First-principles data

At the DFT-r2SCAN level, interstitial H in amorphous In-Ga-Zn-O with an In:Ga:Zn atomic ratio of 3:1:2 (q = -1, hydroxyl with O–Zn = 1.94 Å and O–In = 2.13 Å, next O at 1.51 Å from H) (remark: a learned potential made the glass; this method's wavenumbers just missed their lab check) shows a harmonic O–H stretch wavenumber of 2550 cm-1, an O-H bond length of 1.023 Å and a Bader net charge on hydrogen of 0.62 e. According to DFT-r2SCAN, interstitial H in amorphous Ga-Zn oxide (Ga:Zn = 1:5) (charge -1, as a hydroxyl whose O is bonded to Zn at 2.04 Å, Zn at 2.12 Å, Zn at 2.34 Å, with the next O 1.65 Å from H) (remark: a learned potential made the glass; this method's wavenumbers just missed their lab check) has a harmonic O–H stretch wavenumber of 3099 cm-1, an O-H bond length of 0.995 Å and a Bader net charge on hydrogen of 0.60 e. According to DFT-r2SCAN, H_i in low-density a-InGaZnO4 (ρ = 5.53 g/cm³) (charge -1, hydroxyl O bonded to Zn at 1.91 and 1.97 Å, next O at 1.59 Å from H) (remark: a learned potential made the glass; this method's wavenumbers just missed their lab check) has a harmonic O–H stretch wavenumber of 2978 cm-1, an O-H bond length of 1.002 Å and a Bader net charge on hydrogen of 0.63 e. At the DFT-r2SCAN level, interstitial H in amorphous In-Ga-Zn-O with an In:Ga:Zn atomic ratio of 3:2:1 (-1 charge state, hydroxyl O coordinated to Ga (2.02 Å), Zn (2.19 Å) and In (2.34 Å), H 2.28 Å from its second-nearest O) (remark: a learned potential made the glass; this method's wavenumbers just missed their lab check) shows a harmonic O–H stretch wavenumber of 3618 cm-1, an O-H bond length of 0.973 Å and a Bader net charge on hydrogen of 0.60 e. According to DFT-r2SCAN, interstitial H in non-crystalline In-Ga oxide of metal ratio In:Ga = 1:2 (q = +1, hydroxyl with O–Ga = 1.92 Å and O–In = 2.10 Å, next O at 2.31 Å from H) (remark: a learned potential made the glass; this method's wavenumbers just missed their lab check) has a harmonic O–H stretch wavenumber of 3642 cm-1, an O-H bond length of 0.972 Å and a Bader net charge on hydrogen of 0.61 e. At the DFT-r2SCAN level, interstitial H in amorphous In-Ga-Sn-O with an In:Ga:Sn atomic ratio of 4:1:1 (q = -1, H attached to an O that binds In at 2.29 Å, 2.31 Å and 2.31 Å, with the second-nearest O 1.96 Å from H) (remark: a learned potential made the glass; this method's wavenumbers just missed their lab check) shows a harmonic O–H stretch wavenumber of 3439 cm-1, an O-H bond length of 0.981 Å and a Bader net charge on hydrogen of 0.59 e. At the DFT-r2SCAN level, interstitial H in non-crystalline Ga-Zn oxide of metal ratio Ga:Zn = 1:1 (charge -1, hydroxyl O bonded to Ga at 2.02 Å and Zn at 2.11 and 2.12 Å, next O at 1.73 Å from H) (remark: a learned potential made the glass; this method's wavenumbers just missed their lab check) shows a harmonic O–H stretch wavenumber of 3328 cm-1, an O-H bond length of 0.983 Å and a Bader net charge on hydrogen of 0.59 e. According to DFT-r2SCAN, interstitial H in non-crystalline In-Zn oxide of metal ratio In:Zn = 1:1 (q = -1, H attached to an O that binds In at 2.24 Å, 2.31 Å and 2.52 Å, with the second-nearest O 2.27 Å from H) (remark: a learned potential made the glass; this method's wavenumbers just missed their lab check) has a harmonic O–H stretch wavenumber of 3665 cm-1, an O-H bond length of 0.971 Å and a Bader net charge on hydrogen of 0.57 e. According to DFT-r2SCAN, interstitial H in amorphous Ga-Zn oxide (Ga:Zn = 1:2) (charge -1, as a hydroxyl whose O is bonded to Ga at 1.89 Å, Ga at 2.05 Å, with the next O 1.64 Å from H) (remark: a learned potential made the glass; this method's wavenumbers just missed their lab check) has a harmonic O–H stretch wavenumber of 2913 cm-1, an O-H bond length of 1.008 Å and a Bader net charge on hydrogen of 0.63 e. According to DFT-r2SCAN, interstitial H in amorphous In-Ga-Zn-O with an In:Ga:Zn atomic ratio of 4:1:1 (charge +1, hydroxyl O bonded to Zn at 2.12 Å and In at 2.18 and 2.34 Å, next O at 1.89 Å from H) (remark: a learned potential made the glass; this method's wavenumbers just missed their lab check) has a harmonic O–H stretch wavenumber of 3334 cm-1, an O-H bond length of 0.987 Å and a Bader net charge on hydrogen of 0.60 e. According to DFT-r2SCAN, interstitial H in amorphous In-Ga-Zn-O with an In:Ga:Zn atomic ratio of 1:3:6 (q = +1, hydroxyl site: O coordinated by Zn (2.03 Å), Zn (2.17 Å), In (2.28 Å), next O 1.86 Å away from H) (remark: a learned potential made the glass; this method's wavenumbers just missed their lab check) has a harmonic O–H stretch wavenumber of 3318 cm-1, an O-H bond length of 0.987 Å and a Bader net charge on hydrogen of 0.61 e. At the DFT-r2SCAN level, interstitial H in amorphous In-Ga-Zn oxide (In:Ga:Zn = 2:3:1) (charge -1, as a hydroxyl whose O is bonded to Zn at 2.05 Å, In at 2.16 Å, with the next O 2.14 Å from H) (remark: a learned potential made the glass; this method's wavenumbers just missed their lab check) shows a harmonic O–H stretch wavenumber of 3707 cm-1, an O-H bond length of 0.968 Å and a Bader net charge on hydrogen of 0.57 e. At the DFT-r2SCAN level, interstitial H in non-crystalline Ga-Zn oxide of metal ratio Ga:Zn = 2:1 (charge -1, hydroxyl O bonded to Ga at 1.88 and 1.91 Å, next O at 1.57 Å from H) (remark: a learned potential made the glass; this method's wavenumbers just missed their lab check) shows a harmonic O–H stretch wavenumber of 3152 cm-1, an O-H bond length of 0.988 Å and a Bader net charge on hydrogen of 0.64 e. According to DFT-r2SCAN, interstitial H in amorphous In-Ga-Zn-O with an In:Ga:Zn atomic ratio of 2:1:2 (q = -1, hydroxyl site: O coordinated by In (2.12 Å), In (2.20 Å), Zn (2.27 Å), next O 1.73 Å away from H) (remark: a learned potential made the glass; this method's wavenumbers just missed their lab check) has a harmonic O–H stretch wavenumber of 3255 cm-1, an O-H bond length of 0.987 Å and a Bader net charge on hydrogen of 0.62 e. According to DFT-r2SCAN, interstitial H in amorphous In2O3 (charge +1, as a hydroxyl whose O is bonded to In at 2.27 Å, In at 2.33 Å, with the next O 2.22 Å from H) (remark: a learned potential made the glass; this method's wavenumbers just missed their lab check) has a harmonic O–H stretch wavenumber of 3534 cm-1, an O-H bond length of 0.978 Å and a Bader net charge on hydrogen of 0.58 e. According to DFT-r2SCAN, interstitial H in amorphous Ga-Zn oxide (Ga:Zn = 5:1) (charge -1, as a hydroxyl whose O is bonded to Ga at 1.89 Å, Ga at 1.89 Å, with the next O 1.61 Å from H) (remark: a learned potential made the glass; this method's wavenumbers just missed their lab check) has a harmonic O–H stretch wavenumber of 2963 cm-1, an O-H bond length of 1.001 Å and a Bader net charge on hydrogen of 0.63 e. At the DFT-r2SCAN level, interstitial H in amorphous In-Ga-Zn-O with an In:Ga:Zn atomic ratio of 5:1:6 (charge -1, hydroxyl O bonded to Zn at 1.94 and 1.95 Å, next O at 1.74 Å from H) (remark: a learned potential made the glass; this method's wavenumbers just missed their lab check) shows a harmonic O–H stretch wavenumber of 3449 cm-1, an O-H bond length of 0.976 Å and a Bader net charge on hydrogen of 0.61 e. At the DFT-r2SCAN level, interstitial H in non-crystalline In-Ga oxide of metal ratio In:Ga = 1:5 (charge +1, hydroxyl O bonded to Ga at 1.83 and 2.07 Å, next O at 1.78 Å from H) (remark: a learned potential made the glass; this method's wavenumbers just missed their lab check) shows a harmonic O–H stretch wavenumber of 3337 cm-1, an O-H bond length of 0.983 Å and a Bader net charge on hydrogen of 0.61 e. At the DFT-r2SCAN level, interstitial H in amorphous In-Ga-Zn-O with an In:Ga:Zn atomic ratio of 10:1:1 (q = -1, hydroxyl with O–Ga = 1.85 Å and O–In = 2.23 Å, next O at 1.5 Å from H) (remark: a learned potential made the glass; this method's wavenumbers just missed their lab check) shows a harmonic O–H stretch wavenumber of 2547 cm-1, an O-H bond length of 1.024 Å and a Bader net charge on hydrogen of 0.64 e. According to DFT-r2SCAN, interstitial H in amorphous In-Sn-Zn oxide (In:Sn:Zn = 1:1:1) (charge +1, as a hydroxyl whose O is bonded to Sn at 2.20 Å, Zn at 2.21 Å, In at 2.29 Å, with the next O 1.81 Å from H) (remark: a learned potential made the glass; this method's wavenumbers just missed their lab check) has a harmonic O–H stretch wavenumber of 3321 cm-1, an O-H bond length of 0.986 Å and a Bader net charge on hydrogen of 0.60 e. At the DFT-r2SCAN level, interstitial H in amorphous In-Ga-Zn oxide (In:Ga:Zn = 2:1:1) (charge -1, as a hydroxyl whose O is bonded to Zn at 2.11 Å, In at 2.22 Å, In at 2.26 Å, with the next O 2.04 Å from H) (remark: a learned potential made the glass; this method's wavenumbers just missed their lab check) shows a harmonic O–H stretch wavenumber of 3706 cm-1, an O-H bond length of 0.967 Å and a Bader net charge on hydrogen of 0.59 e. According to DFT-r2SCAN, interstitial H in amorphous In-Ga-Zn-O with an In:Ga:Zn atomic ratio of 1:1:2 (q = -1, hydroxyl with O–Ga = 1.92 Å and O–Zn = 2.11 Å, next O at 2.38 Å from H) (remark: a learned potential made the glass; this method's wavenumbers just missed their lab check) has a harmonic O–H stretch wavenumber of 3723 cm-1, an O-H bond length of 0.967 Å and a Bader net charge on hydrogen of 0.55 e. According to DFT-r2SCAN, interstitial H in amorphous In-Ga-Zn-O with an In:Ga:Zn atomic ratio of 3:1:1 (charge -1, hydroxyl O bonded to In at 2.17 and 2.18 Å, next O at 1.78 Å from H) (remark: a learned potential made the glass; this method's wavenumbers just missed their lab check) has a harmonic O–H stretch wavenumber of 3416 cm-1, an O-H bond length of 0.979 Å and a Bader net charge on hydrogen of 0.60 e. At the DFT-r2SCAN level, interstitial H in non-crystalline In-Zn oxide of metal ratio In:Zn = 1:5 (q = -1, H attached to an O that binds Zn at 2.00 Å, 2.03 Å and 2.08 Å, with the second-nearest O 1.61 Å from H) (remark: a learned potential made the glass; this method's wavenumbers just missed their lab check) shows a harmonic O–H stretch wavenumber of 2864 cm-1, an O-H bond length of 1.008 Å and a Bader net charge on hydrogen of 0.61 e.